ZrO2 with a largely disordered Lu metal gate, with 7 interfacial O atoms per nm² by r²SCAN (remark: a learned potential made the glass) => workfunction of the detached gate metal 3.348 eV
P6/mmm YSi2(11-20) on C2/c BeP2(110) by r2SCAN+rVV10 (remark: this method failed a lab check: work of separation) => work of separation 0.87 J/m^2
Bi2MoO6(100) [Pca21]/AlGaAs2(112) [P-4m2] [zincblende (110)] junction by r2SCAN+rVV10 => work of separation 1.14 J/m^2, shortest film–substrate distance 1.79 Å, interfacial dipole shift -0.41 eV
SiC(110) [F-43m]/BiI3(01-12) [R-3] interface by r2SCAN+rVV10 with HSE06 band edges => ΔE_v (SiC relative to BiI3) -0.41 eV
NbN/AlGaN2(0001) by r2SCAN with HSE06 band edges (remark: this method failed its lab check) => electron injection barrier 1.80 eV, hole injection barrier 2.38 eV
junction between SrTiO3 and KTa0.5Nb0.5O3 on SrTiO3(001) by a dielectric-dependent hybrid+SOC => ΔE_v (SrTiO3 relative to KTa0.5Nb0.5O3) 0.387 eV, calculated bandgap of SrTiO3 3.447 eV, calculated bandgap of KTa0.5Nb0.5O3 3.378 eV
GaN channel with a ScO1.29N0.14 dielectric by r2SCAN with hybrid band edges (remark: a learned potential made the glass) => ΔE_v (GaN relative to ScO1.29N0.14) 0.244 eV
Zn(0001) on ZrSiO4(100) (zircon structure) by r2SCAN+rVV10 => interfacial separation 2.42 Å
Lu2O3(110) [Ia-3] covered by Pd7Se4(010) [P21212] by r2SCAN+rVV10 with HSE06 band edges (remark: this method failed a lab check: a barrier's change between two metals on one substrate) => electron injection barrier 2.95 eV, hole injection barrier 2.77 eV
LaYO3(100) [Pnma]/VN(100) [Fm-3m] junction by r2SCAN+rVV10 (remark: this method missed its lab check) => film's out-of-plane static permittivity 27.3
Ag(111) bonded to WSi2(110) (molybdenum disilicide structure) by r2SCAN+rVV10 => work of separation 2.20 J/m^2, W_ad (capped at 2γ_metal) 2.20 J/m^2, Young–Dupré contact angle 39 degrees, interfacial separation 2.37 Å
junction between Cd0.0625Mg0.9375S and Ge0.9375Sn0.0625 on Ge0.9375Sn0.0625(110) by HSE06+SOC => ΔE_v (Cd0.0625Mg0.9375S relative to Ge0.9375Sn0.0625) -3.168 eV, calculated bandgap of Cd0.0625Mg0.9375S 4.187 eV, calculated bandgap of Ge0.9375Sn0.0625 0.482 eV
WSSe/PtSTe bilayer by HSE06 with r2SCAN's spin-orbit shift => calculated bandgap of PtSTe 1.230 eV, calculated bandgap of WSSe 1.904 eV
Ga(010) bonded to TiSi(210) (FeB structure) by r2SCAN+rVV10 => work of separation 2.09 J/m^2, W_ad (capped at 2γ_metal) 2.09 J/m^2, Young–Dupré contact angle 55 degrees, interfacial separation 1.87 Å
GaN channel with a Si0.7Sr0.3O1.7 dielectric by r²SCAN (remark: a learned potential made the glass) => dielectric layer mass density 2.895 g cm⁻³, gate dielectric optical permittivity ε_opt 2.362
Al2O3 with a RuV metal gate by r²SCAN (remark: a learned potential made the glass; this method failed a lab check: effective work function on HfO₂) => effective work function 4.182 eV
amorphous SiO2/largely crystalline HfO2 with an oxide layer of 75% Mg and 25% Y by r²SCAN (remark: a learned potential made the glass) => Vth change -0.300 V, thickness added by the inserted layer 1.721 Å, energy difference ΔE per cation relative to the parent oxide crystal 0.034 eV
Cu3Ge(001) [Pmmn]/CsO(010) [Immm] junction by r2SCAN+rVV10 => shortest film–substrate distance 1.79 Å, interfacial dipole shift 2.27 eV
BaAl2O4(0001) [P6322]/BN(0001) [P63/mmc] junction by r2SCAN+rVV10 => work of separation 0.44 J/m^2, shortest film–substrate distance 1.50 Å, interfacial dipole shift -1.62 eV
SiO2(101) [P41212]/ML GaSe junction by r2SCAN+rVV10 (remark: this method missed its lab check) => static dielectric constant κ of the film's parent bulk crystal perpendicular to the interface 4.01, bulk-crystal electronic permittivity of the film material in the film's out-of-plane direction 2.25
Co(0001) on LaScO3(100) (orthorhombic perovskite structure) by r2SCAN+rVV10 => interfacial separation 1.64 Å
Al0.4375Ga0.5625As/In0.0625Ga0.9375As0.8125P0.1875 on Al0.9375Ga0.0625As(001) by HSE06+SOC => ΔE_c (In0.0625Ga0.9375As0.8125P0.1875 relative to Al0.4375Ga0.5625As) -0.339 eV, ΔE_v (Al0.4375Ga0.5625As relative to In0.0625Ga0.9375As0.8125P0.1875) -0.193 eV, calculated bandgap of Al0.4375Ga0.5625As 1.892 eV, calculated bandgap of In0.0625Ga0.9375As0.8125P0.1875 1.360 eV
CuZn(110) bonded to Si2N2O(110) (sinoite structure) by r2SCAN+rVV10 => interfacial separation 1.81 Å
Fm-3m ZrB12(110) on P3121 Te(10-10) by r2SCAN+rVV10 => shortest film–substrate distance 2.20 Å, interfacial dipole shift 0.24 eV